First-principles data

| Crystal | Symmetry | System | Theory | Energy relative to the unstrained cell [meV/atom] | Mean in-plane stress, positive in tension [GPa] |
|---|---|---|---|---|---|
| Ge5SiN8 | F-43m | +3% biaxial strain in the (111) plane, other dimensions held | PET-MAD-S 1.6 (machine-learned potential) | 32.99 | 17.11 |
| GeSi3C3Sn | C2 | +4.5% biaxial strain in the (001) plane | PET-OMAD-S (machine-learned potential) | 44.75 | 10.91 |
| LuCu4Al8 | No. 139 | +1% biaxial strain in (001), no Poisson relaxation | PET-MAD-S 1.6 (machine-learned potential) | 2.166 | 2.315 |
| GeSb2S4 | No. 160 | -2.4% biaxial strain in (0001), no Poisson relaxation | LDA | 11.60 | -3.589 |